Simulation summary

Compound; Case; Method; Remark; O 1s core-level binding energy (CLBE, from the surface's pre-adsorption vacuum level, aligned to one measured peak) [eV]; O 1s binding energy shift relative to the substrate peak [eV]; Initial-state contribution to the O 1s core-level shift relative to the substrate peak [eV]; O 1s core-level shift from the substrate line (final-state part only) [eV]
hydroxylated (1̄11) face of monoclinic-phase HfO₂ bearing 2.3 terminal and 2.3 bridging OH groups per square nanometer; "surface O atom (bonded to 2 Hf, and to Ga of the adsorbate; 0.7 Å below the adsorbate-free surface's top heavy atom) beside the adsorbed product of the step O-H* + GaEt3 → O-GaEt2* + C2H6, coverage 0.76 per nm²"; r2SCAN ΔSCF on r2SCAN+rVV10 geometries; "its lab check passed, but had no case like this; the product may have lower forms"; 535.01; -0.20; -0.37; 0.17
hydroxylated (001) face of anatase-phase TiO₂ bearing 4.7 terminal OH groups per square nanometer; "surface O atom (bonded to H and Ti, and to In of the adsorbate; donating an H bond to O; 0.1 Å below the adsorbate-free surface's top heavy atom) beside intact adsorbed InMe3, coverage 0.78 per nm²"; r2SCAN ΔSCF on r2SCAN+rVV10 geometries; "its lab check passed, but had no case like this; the real surface's full reconstruction is left out"; 536.44; 0.79; -0.06; 0.85